Calculated properties

With RPBE on rescaled PBEsol geometries, we obtain for the solute Pt on the (111) surface of Cu [Fm-3m] (unreconstructed vicinal (332) surface, close-packed B-type steps (triangular microfacet), terrace width 11.7 Å, one Pt per 7.6 Å of step length, relative to Pt substituting for a surface Cu atom at the terrace center) (remark: not checked against measurements) a site energy of the solute embedded in the step edge in place of one copper atom of 0.21 eV, a site energy for substitution of a top-layer Cu atom at the foot of the step of -0.05 eV, a site energy E_site as an adatom attached to the step edge (bulk reference for the extra host Cu atom) of 0.79 eV and a relative energy of the adatom-on-terrace configuration (additional Cu atom taken at the bulk energy per atom) of 1.61 eV.

With RPBE on rescaled PBEsol geometries, we obtain for the solute Ag on the (110) surface of W [Im-3m] (unreconstructed, with the step along [1-11], on the vicinal (5 4 -1) surface with terraces 11.6 Å wide, one Ag per 8.2 Å of step, relative to Ag in place of a top-layer W atom in the terrace's middle) (remark: not checked against measurements; a single point with large forces left, so relaxing it would change the energy) a site energy of the solute embedded in the step edge in place of one tungsten atom of -0.51 eV, a site energy for substitution of a top-layer W atom at the foot of the step of 0.92 eV, a site energy E_site as an adatom attached to the step edge (bulk reference for the extra host W atom) of -0.98 eV and a relative energy of the adatom-on-terrace configuration (additional W atom taken at the bulk energy per atom) of -0.71 eV.

With r2SCAN (VASP), we obtain for Fe on In's site at the coherent twin boundary on (111) in InP [F-43m] (rotational twin, 0 charge state, energy at its bulk site set to zero) (remark: not checked against measurements) a segregation energy E_seg (negative if favourable) in locally hexagonal stacking, 1.3 Å from the fault centre on the anion-face side of -0.004 eV, an E_seg (cubic stacking, 2.1 Å from the fault midplane toward the cation face) of 0.005 eV, a site energy at 4.7 Å from the fault center toward the anion face (cubic stacking) of -0.001 eV and an E_seg (cubic stacking, 5.6 Å from the fault midplane toward the cation face) of 0.002 eV.

With r2SCAN+rVV10 on rescaled PBEsol geometries, we obtain for the solute Si on the (111) surface of Ir [Fm-3m] (unreconstructed vicinal (332) surface, close-packed B-type steps (triangular microfacet), terrace width 12.5 Å, one Si per 8.1 Å of step length, relative to Si substituting for a surface Ir atom at the terrace center) (remark: not checked against measurements) a site energy of the solute embedded in the step edge in place of one iridium atom of -0.88 eV, a site energy E_site as an adatom attached to the step edge (bulk reference for the extra host Ir atom) of -0.78 eV and a relative energy of the adatom-on-terrace configuration (additional Ir atom taken at the bulk energy per atom) of -0.14 eV.

With HSE06 on r2SCAN geometries (VASP), we obtain for Ca on Cd's site at the I2 stacking fault on (0001) in CdSe [P63mc] (charge state 0, relative to its bulk site) (remark: not checked against measurements) an E_seg (cubic stacking, 0.4 Å from the fault midplane toward the cation face) of 0.033 eV and a site energy at 3.1 Å from the fault center toward the anion face (cubic stacking) of 0.013 eV.

With r2SCAN+rVV10 on rescaled PBEsol geometries, we obtain for the solute Sb on the (110) surface of Mo [Im-3m] (unreconstructed, with the step along [1-11], on the vicinal (5 4 -1) surface with terraces 11.5 Å wide, one Sb per 8.1 Å of step, relative to Sb in place of a top-layer Mo atom in the terrace's middle) (remark: not checked against measurements; the guest largely left this site as it relaxed) a site energy for substitution of a top-layer Mo atom at the foot of the step of 1.49 eV.